a-Co65Ti35, melt-quenched, spin-polarised run started ferromagnetic; PBEsol (remark: a learned potential made the glass); typical dNN(Ti–Ti): 2.82 Å; typical Ti–Co distance (closest Co to each Ti): 2.34 Å; typical dNN(Co–Co): 2.33 Å